DFT results

Task: estimate the DFT-LDA result for GeInSbSe (P3m1, no. 156) (remark: doubtful: it relaxed to a cell whose proportions differ from the given one's by over 8%).
Answer: atomic volume 27.6 A^3/atom